1. Cu2Mo in C2/c: MACE-MPA-0 (machine-learned potential) mean atomic volume 13 Å³ per atom
2. CuBa2O2F in R-3m, -1% (0001) biaxial strain: SevenNet-l3i5 (machine-learned potential) mean atomic volume 23 Å³ per atom
3. Y6AlCr2N3 in C2/m: PET-OMat-S (machine-learned potential) (remark: not the ground state) K_0 72 GPa
4. In2S3 in C2/m, +3% equibiaxial strain in (001), other strain components zero: r2SCAN meta-GGA avg. NN distance r_NN 2.587 angstrom, shortest bond length from S to its first coordination sphere 2.580 angstrom, longest S–neighbour distance in the first coordination sphere 2.895 angstrom
5. BiKF4 in P4/mmm: DD-PBE0 calculated VBM–CBM gap 6.6 eV
6. Na2MgZnAs2 in P-4m2: DFT (PBEsol) formation energy per atom -0.4 eV atom⁻¹
7. ZnMg3O4 in Pmmm: DFT (PBEsol) mean atomic volume 9 Å³ per atom
8. Al3Pd2Sr in P6/mmm, using the SrCu2Al3 cell parameters: r2SCAN meta-GGA avg. NN distance r_NN 2.689 angstrom, average distance from the Pd site to its 6 nearest neighbors 2.592 angstrom